First-principles data

Formula; Symmetry; Method; Result
monoclinic Ag2 Cu4 In2 Ni1; C2/m; PET-OMat-S (machine-learned potential); lowest ω_opt(Γ) (< 0 if imaginary) 56.14 cm^-1
Cd3Mg2Se4Te; Imm2; PBEsol; average volume per atom 28 Å3/atom
TiPtGeSi; Pmn21; HSE06; electronic DOS in a window of about ±0.2 eV centered on the Fermi energy 0.319 states/eV per atom
trigonal Ba1 Dy1 I1 O6; P312; PBEsol; "ρ 5.792 g cm⁻³; average nearest-neighbour interatomic distance 2.033 angstrom; lattice constant a 5.629 angstrom; c-axis length 5.461 angstrom; avg. NN distance at the Dy site (6 neighbors) 2.246 angstrom"